Simulation summary

Formula	Space group	measured	Functional	Remark	Formation energy per atom [eV/atom]
rhombohedral Sr₂OS	#166	-	r2SCAN+D3(BJ)	doubtful: it includes the strain energy of another functional's geometry	-2.69
rucklidgeite (PbBi₂Te₄)	-	formation enthalpy = -150 kJ/mol	rVV10	-	-0.28
tetragonal Ca₃MgSc₂Ag₆	#107	-	GAM	-	-0.08
rhombohedral CsZnCdBO₃Cl₂	#146	-	DFT-LDA	-	-1.91
tetragonal CrNi₄	#87	-	r2SCAN+rVV10	-	0.09
cubic platinum digermanide (PtGe₂)	#225	-	WC	-	-0.35
rhombohedral GaAl₂BAs₄	#160	-	SCAN+rVV10	-	-0.24
hexagonal Ga₂C	#194	-	r2SCAN+SOC	-	0.41
orthorhombic V₂AlZn₅	#21	-	DFT (PBEsol)	-	0.08
orthorhombic Ru₂CuPtO₈	#71	-	r2SCAN meta-GGA	-	-0.89
Nb2TiAu2	I4/mmm	-	DFT (PBEsol)	-	-0.15
cubic VSi	#198	-	HSE06 hybrid DFT	doubtful: it includes the strain energy of another functional's geometry	-0.52
orthorhombic SrCaCdAsSb	#36	-	LAK	doubtful: it includes the strain energy of another functional's geometry	-0.96
hexagonal ScNiMg	#189	-	optPBE-vdW	-	-0.32
tetragonal BaSrCa₂Zn	#123	-	rMS-RPBEl	-	-0.02
rhombohedral CaNi₄O₈	#166	-	HSE06 hybrid DFT	-	-1.27
tetragonal MoCuZn₂	#123	-	r2SCAN meta-GGA	-	-0.01
tetragonal NaAgF₄	#140	-	r2SCAN meta-GGA	-	-1.89
rhombohedral ordered In₀.₅Al₀.₅P₀.₂₅Sb₀.₇₅	#160	-	r2SCAN meta-GGA	-	-0.28
monoclinic La₆As₃PSe₂	#5	-	SevenNet-0 (machine-learned potential)	-	-1.78
tetragonal AlGaSe₅	#82	-	rSCAN	-	-0.57
orthorhombic Cs₂SeF₂BrCl₃	#42	-	r2SCAN meta-GGA	-	-1.66
hexagonal SrZn₂Ag₃	#191	-	optB88-vdW	doubtful: it includes the strain energy of another functional's geometry	-0.24
tetragonal WTi₂Pt	#123	-	DFT (PBEsol)	-	-0.54
tetragonal AlLa₂Y	#99	-	r2SCAN meta-GGA	-	-0.20
rhombohedral ordered MgAl₀.₅Ga₁.₅O₄	#166	-	r2SCAN meta-GGA	-	-2.59
trigonal Nb₂V₂CN₃	#156	-	optB88-vdW	doubtful: it includes the strain energy of another functional's geometry	-1.01
trigonal Ba₃Mg₂Cu₂P₄	#164	-	DFT-LDA	doubtful: it includes the strain energy of another functional's geometry	-0.85
trigonal Cu₃CdZn₂S₆	#156	-	HSE06 hybrid DFT	doubtful: it includes the strain energy of another functional's geometry	-0.41
rhombohedral LaLu₃O₆	#146	-	DFT (PBEsol)	-	-3.53
monoclinic NaTlFe₂S₄	#5	-	DFT (PBEsol)	-	-0.59
monoclinic Mg₈NiRh₃	#12	-	SevenNet-l3i5 (machine-learned potential)	-	-0.35